DFT results

r2SCAN+D3(BJ)-ATM predicts that a neutral H interstitial in Sr2Zn3Al4Si (P-4m2) (30-atom cell, from the pure elements) has an E_form of 0.23 eV.

DFT (r2SCAN) gives a neutral Cu-on-Pt antisite in AlCu₂Pt (C2/m, monoclinic) (36-atom host supercell) a density of states within about 0.4 eV of the Fermi energy of 0.297 states/eV per atom.

DFT (r2SCAN) predicts that FeCo (P3̄m1, trigonal) has a density of states within about 0.4 eV of the Fermi energy of 0.444 states/eV per atom, a spin polarization near the Fermi level of -46.71 % and a maximum atom-resolved spin moment of 3.035 Bohr magnetons. Experimentally, FeCo (CuZn type, Pm-3m) has an ordered moment of 3 μB (for Fe, ordered state).

DFT (r2SCAN) gives Sb substituting for Te (site 1 of 5) in Cd5ZnSeTe5 (Cm) (1 in 15) a ΔE_sub of 1.75 eV.

DD-r2SCANH predicts that a neutral N monovacancy (next to 3 Ga, 1 Sc and 2 Y) in Ga₂ScYN₄ (P2/m, monoclinic) (32-atom host supercell) (remark: doubtful: a hybrid seldom loses a moment, so this one has probably kept a false state from its start) has a theoretical largest spacing between adjacent energy levels near the Fermi level of 1.480 eV, a theoretical energy gap between occupied and unoccupied states of 0.000 eV, a cell spin magnetic moment of 0.000 Bohr magnetons and a maximum atom-resolved spin moment of 0.000 Bohr magnetons.

OFR2 predicts that ordered Ta₀.₁₂₅Nb₀.₈₇₅N (P6̄m2, hexagonal) has a density of states within about 0.4 eV of the Fermi energy of 0.200 states/eV per atom.

DFT-PBEsol predicts that Al₃As₂Sb (P6₃mc, hexagonal) has a min. optical phonon freq. at Γ (imag. as negative) of 34.68 cm-1.

DFT (r2SCAN) predicts that B-site Ni in Ca₃BPO₃ (P6₃/mmc, hexagonal) (1 out of 6) has a length of lattice vector a of 5.118 Å, a length of lattice vector c of 11.83 Å, an average nearest-neighbor distance at the 3-coordinate dopant site of 1.873 Å and a relative variation of the volume per atom of 2.264 %.